Calculated properties

Crystal; Case; Functional; Remark; Result
bare θ-TaN(0001), ending in Ta; "C atom (in CH2; bonded to 2 H, and to 3 Ta of the surface) of reacted SiMe3(NMe2) (split into C4H12NSi (on Ta), CH2 (on Ta) and H (on Ta)), coverage 1.12 per nm²"; r2SCAN+rVV10; "the surface is metastable, as it has a lower form; other products may be lower"; "shortest C–H bond length 1.09 Å; d_max(C–H) 1.15 Å; length of the shortest bond from carbon to surface tantalum 2.17 Å; maximum bond length r_max(C–Ta_surf) 2.35 Å; z coordinate relative to the highest non-hydrogen atom of the slab without adsorbate 1.5 Å"
a-Zn2SiO4; reaction Si-O + NH3 → Si-NH2 + H-O of one molecule with one Si-O bond, single site picked for low TS energy, d(Si–O) = 1.6 Å, attacked Si coordination 4 O, leaving O coordination 1 Si + 1 Zn, ∠Si–O–Zn = 109°; rev-vdW-DF2 on r2SCAN+rVV10 geometries; "barely checked against measurements; a learned potential made the glass; other bonds change too; probably about 0.2 eV too low, to judge by coupled cluster on molecules; the search is unsure in glasses with a metal; leaves out any barrier to the bond's final parting; includes a lasting rearrangement of the glass"; ΔE‡ (relative to the separated gas molecule and glass) 0.46 eV